DFT results

## Mg2Rh2Si (P4/mbm), neutral Mg-on-Si antisite, 40-atom cell
BEEF-vdW results
density of states within about 0.4 eV of the Fermi level: 0.365 states/eV per atom